SnSi5 in I-4m2, +1.2% uniaxial strain along [110]
functional: PET-OMAD-S (machine-learned potential)
strain energy per atom: 0.773 meV atom⁻¹
uniaxial normal stress (compression negative): 0.939 GPa

PdSnTe2 in R-3m
functional: WC
softest optical mode frequency at q = 0 (negative if unstable): 87.07 1/cm